Formula	Space group	Case	Theory	Direction-averaged surface stress (tensile positive) [N/m]
cesium-I	-	(211)-oriented surface, terminated by half a layer of Cs, with Cs beneath	r²SCAN	0.0
Au2InGa	P21/m	(10-1) surface, ending in half a plane of Ga over Au	r²SCAN	0.0
3R-silver indium oxide	-	(011̄5)-oriented surface, terminated by half a layer of Ag, with O beneath	r²SCAN	0.9
rock-salt tin arsenide	-	(100)-oriented surface, SnAs-terminated, with SnAs beneath	r²SCAN	0.5
orthorhombic TmNiGe	No. 62	(101)-oriented surface, Tm₂NiGe-terminated, with NiGe beneath	r²SCAN	1.0
tetragonal LaCuSb₂	No. 129	(001)-oriented surface, terminated by half a layer of Sb, with La beneath	r2SCAN+rVV10	0.3
cubic mercuric fluoride	-	(110)-oriented surface, terminated by half a layer of HgF₂, with HgF₂ beneath	r²SCAN	1.1
rhombohedral chromium(III) selenide	-	(101̄0)-oriented surface, Cr₂Se₃-terminated, with Cr₂Se₃ beneath	r²SCAN	0.1